Formula, System, Method, Remark, Result
low-density a-InGaZnO4 (ρ = 4.75 g/cm³), "Zn atom (bonded to 4 O; 3.75 Å from the defect) at interstitial H (charge -1; as H on metal; nearest metals Ga at 1.7 Å, Zn at 1.7 Å, Zn at 3.4 Å, In at 3.6 Å and Zn at 3.6 Å)", LAK on r²SCAN geometries, such values missed their lab check; a learned potential made the glass; usually not the lowest form at this charge, ⁶⁷Zn C_Q -27.3 MHz
superlattice extrinsic stacking fault on (1 1 1) with displacement vector 1/3[-1 -1 2] on each of two planes in L12 Al3Lu, -, DFT (PBEsol), not checked against measurements, stacking fault energy 0.098 J/m²
the gas-phase dissociative ionization e⁻ + MoO2(NH2) → MoO(NH2)⁺ + O + 2 e⁻, -, PBE0-D3(BJ)//ωB97X-D3(BJ), not checked against measurements, minimum energy thermochemically required for the reaction at 0 K 14.02 eV
methylated silica glass (SiCOH) with three Si atoms for every two methyl groups (simulation cell Si27C18O45H54), "reaction Si-CH3 + NH3 → Si-NH2 + CH4 of one molecule with one Si-CH3 bond, at one 1.83 Å bond picked for a low transition state, with the attacked Si bonded to 3 O and 1 C, and the leaving C to 3 H and 1 Si at angles of 110°, 110° and 112° to the bond", r²SCAN+rVV10, not checked against measurements; the glass is a bond-switching model, energy of the unreacted molecule adjacent to the bond vs. the isolated molecule and guest-free glass 0.30 eV